{"formula": "MgCd5As4", "sg": "I41/a", "case": "temperature: 300", "xc": "r2SCAN+rVV10", "r2SCAN BTE lattice thermal conductivity along c at 300 K [W m⁻¹ K⁻¹]": 0.45}
{"formula": "Zr2Ni2InBi", "sg": "I-42d", "case": "temperature: 300", "xc": "r2SCAN+rVV10", "r2SCAN BTE lattice thermal conductivity along c at 300 K [W m⁻¹ K⁻¹]": 9.02}
{"formula": "stannite-type Cu2CdSiTe4", "case": "temperature: 300", "xc": "r²SCAN", "r2SCAN BTE lattice thermal conductivity along c at 300 K [W m⁻¹ K⁻¹]": 4.23}
{"formula": "rubidium thallium zinc oxide (Rb3TlZn6O8)", "sg": "P2_1, No. 4", "case": "temperature: 300", "xc": "r²SCAN", "r2SCAN BTE lattice thermal conductivity along c at 300 K [W m⁻¹ K⁻¹]": 1.59}
{"formula": "tungsten oxide (WO2)", "sg": "P6_3/mmc, No. 194", "case": "temperature: 300", "xc": "r2SCAN+rVV10", "r2SCAN BTE lattice thermal conductivity along c at 300 K [W m⁻¹ K⁻¹]": 3.03}
{"formula": "ZnInAl3As4Se", "sg": "R3m, No. 160", "case": "temperature: 300", "xc": "r²SCAN", "r2SCAN BTE lattice thermal conductivity along c at 300 K [W m⁻¹ K⁻¹]": 9.09}
{"formula": "rutile HfO2", "case": "temperature: 300", "xc": "r²SCAN", "r2SCAN BTE lattice thermal conductivity along c at 300 K [W m⁻¹ K⁻¹]": 34.45, "lattice heat conductivity over linear thermal expansivity (λ_lat/α) at 300 K with the r2SCAN functional [MW/m]": 9.49, "measured": "HfO2 (phase not stated): thermal conductivity 1.14 W/(m K) (298 to 698 K)"}
{"formula": "strontium aluminum niobium oxide (Sr2AlNbO6)", "sg": "Fm-3m, No. 225", "case": "temperature: 300", "xc": "r²SCAN", "r2SCAN BTE lattice thermal conductivity along c at 300 K [W m⁻¹ K⁻¹]": 8.83}